Simulation summary

formula; case; functional; result
gaseous HfCp(OMe)3⁺; doublet, cation of: (cyclopentadienyl)trimethoxohafnium; ωB97X-D3(BJ); E_ZPE 5.652 eV
gaseous AlH(nPr); name: hydrido(propyl)aluminium; ωB97X-D3(BJ); E_ZPE 2.696 eV
gaseous AlFBr2⁺; doublet, cation of: dibromofluoroaluminium; ωB97X-D3(BJ); E_ZPE 0.131 eV
gaseous TiBr4⁺; doublet, cation of: titanium tetrabromide; ωB97X-D3(BJ); "E_ZPE 0.113 eV; lowest harmonic vibrational frequency 53 cm⁻¹; maximum harmonic wavenumber ν̃_max 474 cm⁻¹"
gaseous B(OH2)⁻; singlet, in loosely held pieces, anion of: aquaboron; ωB97X-D3(BJ); E_ZPE 0.459 eV
gaseous CoCp(N2)⁺; quartet, cation of: (cyclopentadienyl)(dinitrogen)cobalt; ωB97X-D3(BJ); E_ZPE 2.512 eV
gaseous MoCl(NCMe)2⁺; quintet, cation of: bis(acetonitrile)chloromolybdenum; ωB97X-D3(BJ); E_ZPE 2.597 eV
gaseous SnH2(OH); name: dihydrido(hydroxo)tin; ωB97X-D3(BJ); "E_ZPE 0.692 eV; lowest harmonic vibrational frequency 257 cm⁻¹; maximum harmonic wavenumber ν̃_max 3901 cm⁻¹"
gaseous ICN; name: cyanogen iodide; ωB97X-D3(BJ); E_ZPE 0.219 eV
gaseous In(SiH3)3⁺; doublet, cation of: tris(silyl)indium; ωB97X-D3(BJ); E_ZPE 2.019 eV
gaseous Cu(dmap)2; name: bis(1-dimethylamino-2-propoxo)copper; ωB97X-D3(BJ); E_ZPE 9.476 eV
gaseous InHMe⁻; singlet, anion of: hydrido(methyl)indium; ωB97X-D3(BJ); "E_ZPE 1.020 eV; lowest harmonic vibrational frequency 116 cm⁻¹; maximum harmonic wavenumber ν̃_max 3087 cm⁻¹"
gaseous BMe2Br; name: bromodimethylborane; ωB97X-D3(BJ); E_ZPE 2.127 eV
gaseous LuBr2⁺; singlet, cation of: lutetium dibromide; ωB97X-D3(BJ); E_ZPE 0.039 eV
gaseous AlMe2(nBu)⁺; doublet, cation of: butyldimethylaluminium; ωB97X-D3(BJ); E_ZPE 5.242 eV
gaseous AlMe2(GeH3)⁻; doublet, anion of: (germyl)dimethylaluminium; ωB97X-D3(BJ); E_ZPE 2.521 eV